Formula  Space group  Case  Functional  Result
SrH2PbO2BrCl  Cm  +2% uniaxial strain along [100]  PET-OMat-S (machine-learned potential)  energy relative to the unstrained cell 0.522 meV/atom; uniaxial stress, positive in tension 0.366 GPa
ordered Cd$_{0.5}$Zn$_{0.5}$SnAs$_2$  I$\bar{4}$  under an applied pressure of 1.5 GPa  PBE0-1/3  computed smallest direct gap 1.719 eV